According to r2SCAN, ordered PtSn₀.₅Si₀.₅ in Pmn2₁ (-1% (001) biaxial strain) has a mean density of states in a window of roughly ±0.2 eV centred on E_F of 0.258 states/eV per atom and an average in-plane stress (tensile positive) of -2.484 GPa.
At the r2SCAN level, TiNi in P4/nmm shows a mean density of states in a window of roughly ±0.2 eV centred on E_F of 1.192 states/eV per atom.